Relaxed structures from a DFT study of the In vacancy at the P core of the 30° Shockley partial in InP (F-43m)

They can include metastable forms and reference structures, such as a clean host or a free molecule. Learned potentials proposed many of the starting structures, and made any amorphous part.

The defect in the dipole's cell (In287P288, net moment 1 μB), relaxed in r2SCAN:
575
Lattice="22.3452 -20.4671 0.9988 21.172 20.4671 -0.9253 0 0 16.707" pbc="T T T"
P 13.014 9.802 -0.422
In 27.54 7.206 -0.257
P 27.509 9.764 -0.254
In 15.444 10.637 -0.285
In 29.907 10.609 -0.34
P 15.485 13.2 -0.254
P 17.884 6.384 -0.244
P 25.132 6.367 -0.201
In 20.304 7.226 -0.202
P 20.294 9.785 -0.212
In 22.709 10.635 -0.203
P 22.738 13.197 -0.156
In 17.911 14.047 -0.172
In 25.148 14.051 -0.187
P 18.002 16.605 -0.074
P 25.28 16.609 -0.063
In 15.769 0.422 0.027
In 20.43 17.47 -0.048
P 13.399 -0.434 0.095
In 27.987 -2.98 0.219
P 32.984 -3.732 0.358
In 13.438 -2.96 0.366
In 32.956 -6.312 0.47
P 8.731 -7.316 0.62
In 11.127 -6.496 0.586
In 6.522 -2.975 0.781
In 35.431 -2.924 0.844
P 11.01 -3.943 0.865
P 6.669 -0.431 0.983
P 42.996 -0.438 1.11
In 4.266 0.439 1.056
In 40.596 0.426 1.171
P 35.634 -0.393 1.281
P 4.452 2.994 1.251
In 6.89 3.835 1.307
P 6.936 6.397 1.414
In 35.931 3.881 1.518
P 11.76 2.88 1.642
P 35.968 6.434 1.559
In 9.369 7.226 1.587
In 11.803 10.686 1.647
P 33.525 3.12 1.687
P 14.209 6.332 1.735
In 31.141 7.26 1.702
P 31.127 9.806 1.735
In 11.55 0.277 1.775
In 14.209 3.748 1.8
P 28.754 6.371 1.824
In 16.636 7.199 1.831
P 16.65 9.767 1.812
In 26.321 10.626 1.843
P 19.154 2.969 1.93
P 26.413 2.961 1.946
In 28.816 3.811 1.881
P 21.514 6.373 1.892
In 23.927 7.22 1.887
P 23.91 9.781 1.882
In 19.072 10.623 1.873
P 19.11 13.186 1.918
P 26.34 13.194 1.889
In 21.527 14.043 1.937
P 31.263 -0.453 1.967
In 21.57 3.815 1.953
P 21.617 16.603 2.034
In 24.031 17.471 2.009
P 24.152 -0.446 2.09
In 19.298 0.42 2.11
In 26.557 0.407 2.056
P 21.905 -3.839 2.243
P 16.893 -0.437 2.156
P 19.547 -17.481 2.299
In 21.956 -16.621 2.251
P 22.014 -14.061 2.333
In 24.43 -13.21 2.336
P 19.574 -7.24 2.347
In 21.987 -6.394 2.325
P 29.229 -3.833 2.341
In 17.07 -2.985 2.273
In 24.322 -2.996 2.252
In 33.513 0.652 2.328
In 17.201 -13.198 2.398
P 24.447 -10.65 2.363
P 17.199 -10.643 2.426
In 19.608 -9.796 2.37
In 26.868 -9.802 2.404
P 26.854 -7.243 2.37
In 14.752 -6.415 2.444
In 29.278 -6.389 2.444
P 14.675 -3.862 2.393
In 31.654 -2.949 2.382
P 31.733 -10.666 2.542
In 12.377 -9.864 2.566
P 12.37 -7.317 2.618
P 34.174 -7.206 2.587
In 7.59 -6.492 2.736
P 9.933 -3.078 2.684
In 36.612 -6.392 2.82
P 7.846 -3.913 2.802
P 36.679 -3.833 2.915
In 39.131 -3.004 3.018
In 8.116 0.416 2.979
P 3.033 -0.437 3.103
P 39.39 -0.455 3.24
In 0.635 0.438 3.158
In 36.995 0.374 3.352
P 8.141 2.973 3.407
P 37.107 2.959 3.572
In 10.583 3.761 3.713
P 10.59 6.339 3.701
In 34.773 7.253 3.67
In 32.377 3.971 3.803
P 32.342 6.5 3.797
In 13.007 7.223 3.806
P 13.014 9.796 3.753
In 29.914 10.59 3.845
P 15.459 2.938 3.926
P 17.863 6.352 3.931
In 27.541 7.208 3.915
P 27.508 9.763 3.924
In 15.44 10.641 3.888
P 15.472 13.205 3.92
P 22.792 2.961 4.045
P 30.029 2.96 3.957
In 17.896 3.788 3.996
In 25.197 3.807 4.026
P 25.134 6.363 3.972
In 20.285 7.207 3.973
P 20.284 9.77 3.962
In 22.699 10.626 3.972
P 22.734 13.19 4.015
In 17.899 14.045 4.006
In 25.144 14.047 3.987
P 25.275 16.611 4.048
P 12.946 -0.45 4.118
In 15.453 0.379 4.126
In 30.115 0.38 4.095
P 17.976 16.604 4.112
In 20.401 17.468 4.127
P 27.721 -0.454 4.182
P 20.546 -0.445 4.176
In 22.944 0.409 4.168
P 23.156 -17.471 4.338
In 25.579 -16.615 4.34
In 20.688 -2.995 4.324
In 18.328 -16.63 4.396
P 25.64 -14.056 4.428
In 20.8 -13.211 4.427
In 23.226 -9.801 4.448
P 23.201 -7.243 4.422
In 18.369 -6.397 4.438
In 25.622 -6.401 4.447
P 18.282 -3.845 4.358
P 25.55 -3.846 4.361
In 13.365 -2.954 4.39
In 27.974 -2.995 4.404
P 18.391 -14.066 4.474
In 28.063 -13.202 4.49
P 20.811 -10.65 4.458
P 28.094 -10.638 4.505
In 15.997 -9.809 4.526
P 15.967 -7.256 4.516
P 10.938 -3.887 4.532
P 32.998 -3.721 4.533
P 13.599 -10.671 4.633
In 30.523 -9.784 4.612
P 30.536 -7.211 4.553
In 32.96 -6.305 4.646
In 11.098 -6.48 4.665
P 8.719 -7.33 4.83
In 6.524 -2.974 4.913
In 35.471 -2.966 5.015
P 6.749 -0.422 5.03
In 33.597 0.644 5.127
In 4.303 0.434 5.159
P 42.918 -0.438 5.288
In 40.521 0.429 5.371
P 4.458 2.988 5.421
P 35.851 -0.468 5.486
In 6.89 3.838 5.488
P 6.936 6.399 5.582
In 35.956 3.888 5.68
P 35.977 6.438 5.749
In 9.37 7.222 5.764
In 11.802 10.683 5.821
P 11.82 2.883 5.881
P 33.567 3.095 5.861
P 14.224 6.36 5.92
In 31.136 7.269 5.907
P 31.127 9.811 5.927
In 14.245 3.792 6
In 28.804 3.816 6.025
P 28.749 6.375 5.998
In 16.65 7.214 6.008
P 16.653 9.777 5.984
In 19.075 10.625 6.048
In 26.301 10.598 6.022
P 19.153 2.963 6.094
P 26.404 2.962 6.119
In 21.57 3.805 6.122
P 21.508 6.362 6.064
In 23.921 7.204 6.059
P 23.893 9.762 6.058
P 19.11 13.186 6.088
P 26.294 13.154 6.071
In 21.525 14.045 6.107
P 16.863 -0.437 6.178
P 31.464 -0.382 6.171
In 19.279 0.409 6.211
P 21.62 16.604 6.189
In 24.038 17.478 6.153
P 24.127 -0.45 6.278
In 26.521 0.408 6.256
In 21.937 -16.615 6.429
P 21.9 -3.841 6.428
In 17.018 -2.983 6.404
In 24.316 -2.999 6.433
In 12.056 0.362 6.42
P 19.526 -17.478 6.477
P 22.005 -14.056 6.512
In 24.421 -13.199 6.513
P 24.446 -10.64 6.54
P 19.57 -7.238 6.533
P 26.862 -7.23 6.549
In 21.983 -6.395 6.507
P 14.609 -3.854 6.46
P 29.254 -3.809 6.517
In 17.207 -13.193 6.577
P 17.198 -10.638 6.613
In 19.607 -9.794 6.552
In 26.869 -9.791 6.585
In 14.737 -6.408 6.588
In 29.289 -6.371 6.621
In 31.683 -2.906 6.56
P 31.733 -10.671 6.717
In 12.37 -9.846 6.715
P 12.349 -7.295 6.718
P 34.171 -7.209 6.763
In 7.52 -6.486 6.927
In 9.893 -3.11 6.878
In 36.608 -6.398 7.008
P 7.52 -3.939 7.016
P 36.667 -3.84 7.122
In 39.11 -2.991 7.207
P 3.023 -0.427 7.211
In 0.626 0.435 7.288
In 7.667 0.447 7.262
P 39.333 -0.438 7.462
In 36.936 0.454 7.607
P 8.091 2.966 7.591
P 9.918 -0.639 7.712
P 37.106 3.011 7.766
In 34.759 7.275 7.85
In 10.565 3.748 7.908
P 10.576 6.33 7.88
P 13.011 9.798 7.93
In 32.365 3.887 7.954
P 32.353 6.441 7.968
In 12.996 7.225 7.987
In 29.904 10.622 8.021
P 15.54 2.978 8.106
P 29.993 2.994 8.124
P 17.889 6.388 8.108
P 25.131 6.363 8.15
In 20.307 7.223 8.15
In 27.54 7.202 8.096
P 20.285 9.78 8.14
P 27.509 9.759 8.101
In 15.441 10.636 8.065
P 15.482 13.198 8.097
In 30.167 0.446 8.203
P 22.79 2.96 8.222
In 17.952 3.835 8.172
In 25.2 3.806 8.205
In 22.697 10.623 8.15
P 22.706 13.181 8.195
In 17.907 14.046 8.179
In 25.11 14.03 8.168
P 20.488 -0.435 8.337
P 27.768 -0.435 8.331
In 15.829 0.439 8.323
In 22.901 0.405 8.344
P 17.997 16.604 8.275
P 25.15 16.585 8.253
In 20.425 17.47 8.299
P 13.49 -0.479 8.375
P 23.148 -17.474 8.504
In 25.568 -16.609 8.504
P 18.236 -3.828 8.512
P 25.557 -3.834 8.538
In 20.654 -2.986 8.491
In 18.338 -16.617 8.584
P 25.637 -14.051 8.596
In 20.801 -13.203 8.609
P 20.813 -10.643 8.638
In 23.228 -9.795 8.628
P 23.204 -7.236 8.602
In 18.342 -6.384 8.612
In 25.624 -6.39 8.624
In 13.531 -3.026 8.615
In 27.983 -2.979 8.574
P 18.394 -14.055 8.658
In 28.063 -13.207 8.664
P 28.094 -10.642 8.681
In 15.976 -9.792 8.703
P 15.934 -7.232 8.687
P 30.533 -7.215 8.729
P 32.987 -3.732 8.713
P 13.569 -10.633 8.816
In 30.521 -9.787 8.786
In 32.958 -6.312 8.824
P 11.213 -4.053 8.816
In 11.168 -6.571 8.855
P 8.736 -7.302 8.991
In 6.361 -3.005 9.117
In 35.436 -2.925 9.2
P 6.402 -0.446 9.264
In 4.072 0.472 9.373
P 42.984 -0.438 9.468
In 40.586 0.423 9.528
P 35.641 -0.394 9.639
P 4.416 3.009 9.603
In 6.867 3.842 9.666
P 6.926 6.4 9.766
In 35.931 3.891 9.879
P 35.966 6.447 9.928
In 9.364 7.222 9.943
P 9.985 -0.646 9.959
P 11.893 2.939 10.033
P 33.528 3.12 10.043
In 11.802 10.686 10
P 14.245 6.394 10.093
In 31.141 7.275 10.058
P 31.128 9.822 10.093
In 14.304 3.837 10.165
In 28.815 3.815 10.236
P 21.52 6.375 10.245
P 28.755 6.377 10.18
In 16.669 7.235 10.187
In 23.932 7.217 10.24
P 16.66 9.793 10.166
P 23.905 9.775 10.235
In 19.08 10.636 10.228
In 26.312 10.618 10.195
P 26.313 13.175 10.237
P 31.266 -0.45 10.322
P 19.172 2.977 10.28
P 26.411 2.964 10.299
In 21.585 3.819 10.304
P 19.107 13.195 10.272
In 21.521 14.046 10.295
P 24.139 -0.441 10.438
In 12.254 0.426 10.392
In 19.331 0.426 10.445
In 26.548 0.409 10.408
P 21.596 16.604 10.393
In 24.005 17.473 10.374
P 16.934 -0.426 10.473
In 21.944 -16.617 10.605
P 21.883 -3.831 10.594
In 17.076 -2.978 10.627
In 24.306 -2.992 10.604
P 19.539 -17.482 10.652
P 22.009 -14.058 10.687
In 24.424 -13.205 10.691
P 24.444 -10.645 10.717
In 19.6 -9.786 10.727
P 19.559 -7.228 10.702
P 26.853 -7.237 10.724
In 21.975 -6.387 10.679
P 14.681 -3.846 10.739
P 29.228 -3.83 10.695
In 31.655 -2.948 10.736
In 33.518 0.652 10.683
In 17.198 -13.186 10.756
P 17.189 -10.628 10.785
In 26.865 -9.796 10.759
In 14.739 -6.4 10.794
In 29.277 -6.386 10.797
In 9.985 -3.099 10.849
P 31.732 -10.669 10.894
In 12.366 -9.812 10.934
P 34.176 -7.206 10.941
P 12.343 -7.258 10.987
In 7.537 -6.44 11.084
P 7.583 -3.889 11.144
In 36.614 -6.392 11.174
In 7.851 0.431 11.179
P 36.688 -3.833 11.271
In 39.143 -3.005 11.378
P 3 -0.437 11.486
In 0.61 0.436 11.531
P 39.401 -0.456 11.607
In 37.002 0.372 11.712
P 8.15 2.939 11.726
P 37.11 2.958 11.926
P 10.588 6.333 12.049
In 34.766 7.29 12.032
In 10.609 3.75 12.069
P 32.344 6.508 12.149
P 13.015 9.804 12.108
In 32.38 3.978 12.157
In 13.005 7.23 12.164
In 15.442 10.649 12.245
In 29.922 10.652 12.19
P 15.528 2.984 12.29
P 30.03 2.965 12.311
P 17.89 6.384 12.287
P 25.144 6.375 12.327
In 20.308 7.227 12.328
In 27.55 7.228 12.27
P 20.295 9.786 12.317
P 27.523 9.786 12.275
In 22.708 10.635 12.327
P 15.475 13.212 12.277
In 25.143 14.054 12.34
In 30.114 0.385 12.447
P 22.797 2.968 12.403
In 17.95 3.826 12.356
In 25.203 3.816 12.382
P 22.734 13.196 12.371
In 17.904 14.05 12.366
P 25.236 16.615 12.428
P 20.543 -0.435 12.538
P 27.717 -0.449 12.533
In 15.681 0.439 12.531
In 22.944 0.414 12.525
P 17.99 16.608 12.477
In 20.42 17.469 12.505
P 13.27 -0.44 12.583
P 23.141 -17.472 12.69
In 25.558 -16.606 12.695
P 18.262 -3.83 12.733
P 25.544 -3.841 12.71
In 20.676 -2.987 12.686
In 18.329 -16.629 12.753
P 18.393 -14.064 12.827
P 25.633 -14.049 12.783
In 20.801 -13.209 12.783
In 28.057 -13.196 12.844
P 20.81 -10.647 12.809
In 23.225 -9.798 12.803
P 23.197 -7.239 12.773
In 18.354 -6.385 12.798
In 25.618 -6.396 12.8
In 13.457 -2.989 12.817
In 27.969 -2.991 12.755
P 28.093 -10.634 12.857
In 15.987 -9.785 12.887
P 15.946 -7.23 12.882
P 30.537 -7.207 12.904
P 33.001 -3.721 12.885
P 13.581 -10.624 13.007
In 30.521 -9.779 12.961
In 32.961 -6.304 12.999
In 11.109 -6.332 13.055
P 11.044 -3.748 13.115
P 8.74 -7.261 13.159
In 6.474 -2.979 13.275
In 35.475 -2.967 13.369
P 6.782 -0.427 13.386
In 4.341 0.43 13.513
In 33.599 0.645 13.481
P 42.94 -0.439 13.683
In 40.538 0.425 13.742
P 35.851 -0.469 13.84
P 4.456 2.988 13.76
In 6.89 3.828 13.806
P 6.938 6.392 13.922
In 35.957 3.89 14.029
P 35.979 6.441 14.093
In 9.365 7.234 14.104
P 11.856 2.928 14.224
P 33.569 3.097 14.212
In 11.802 10.687 14.177
In 14.272 3.82 14.348
P 14.239 6.384 14.274
In 31.14 7.287 14.254
P 16.663 9.793 14.34
P 31.128 9.833 14.268
In 28.806 3.825 14.378
P 21.52 6.374 14.422
P 28.754 6.387 14.352
In 16.663 7.231 14.362
In 23.932 7.219 14.415
P 23.909 9.778 14.412
In 19.085 10.638 14.403
In 26.317 10.624 14.372
P 19.125 13.198 14.447
P 26.323 13.183 14.418
P 31.464 -0.381 14.522
P 19.168 2.973 14.463
P 26.407 2.967 14.475
In 21.582 3.817 14.484
In 21.542 14.056 14.469
P 16.913 -0.431 14.621
P 24.126 -0.445 14.637
In 19.317 0.42 14.606
In 26.521 0.412 14.61
P 21.657 16.615 14.571
In 24.087 17.481 14.557
In 12.111 0.403 14.698
P 19.531 -17.48 14.832
In 21.941 -16.619 14.789
P 21.901 -3.837 14.781
In 17.026 -2.981 14.814
In 24.318 -2.995 14.787
P 22.008 -14.059 14.867
In 17.209 -13.19 14.928
In 24.424 -13.201 14.873
P 24.448 -10.641 14.893
In 19.608 -9.792 14.904
In 26.87 -9.791 14.938
P 19.569 -7.235 14.883
P 26.863 -7.23 14.899
In 21.982 -6.392 14.86
P 14.609 -3.834 14.942
P 29.254 -3.808 14.866
In 31.682 -2.905 14.91
P 17.2 -10.635 14.962
In 14.732 -6.386 14.974
In 29.289 -6.37 14.972
P 31.732 -10.661 15.065
In 12.354 -9.77 15.093
P 12.316 -7.2 15.13
P 34.172 -7.206 15.118
In 7.549 -6.434 15.262
In 36.61 -6.396 15.365
P 7.597 -3.884 15.358
In 9.949 -2.935 15.388
P 36.669 -3.839 15.478
In 39.113 -2.992 15.564
P 3.123 -0.424 15.611
In 7.849 0.446 15.593
In 0.7 0.428 15.669
P 39.333 -0.439 15.822
P 8.093 2.991 15.915
P 10.135 -0.486 16.026
In 36.937 0.453 15.96
P 37.109 3.009 16.114
In 10.545 3.787 16.229
P 10.573 6.361 16.218
In 34.76 7.269 16.191
In 32.364 3.888 16.304
P 32.352 6.443 16.313
In 12.998 7.228 16.34
P 15.52 2.964 16.463
P 29.994 2.994 16.475
In 17.933 3.828 16.531
In 30.169 0.446 16.554
P 22.792 2.963 16.584
In 25.201 3.81 16.562
P 20.501 -0.435 16.726
P 27.771 -0.436 16.682
In 22.911 0.408 16.712
P 23.168 -17.477 16.859
In 18.342 -16.62 16.937
In 25.591 -16.623 16.861
P 18.265 -3.836 16.891
P 25.563 -3.836 16.888
In 20.675 -2.986 16.856
P 18.397 -14.059 17.006
P 25.646 -14.062 16.953
In 20.805 -13.206 16.962
In 28.072 -13.217 17.013
P 20.817 -10.646 16.987
P 28.096 -10.649 17.032
In 23.232 -9.797 16.98
P 15.946 -7.243 17.047
P 23.208 -7.239 16.951
In 18.353 -6.392 16.971
In 25.628 -6.392 16.976
In 15.984 -9.8 17.057
In 30.521 -9.787 17.139
P 30.532 -7.215 17.082
P 13.575 -10.64 17.15
